First-principles data

r2SCAN+rVV10 gives amorphous Al56Si34Y10 oxide (remark: a learned potential made the glass) a mean Born effective charge of aluminum of 2.75 e, a mean Born effective charge of oxygen of -1.79 e, a mean Born effective charge of silicon of 3.20 e and a mean Born effective charge of yttrium of 3.56 e. r2SCAN+rVV10 gives amorphous Ge16Te63Se21 (remark: a learned potential made the glass) a mean Born effective charge of germanium of 2.34 e, a mean Born effective charge of selenium of -1.50 e and a mean Born effective charge of tellurium of -0.09 e.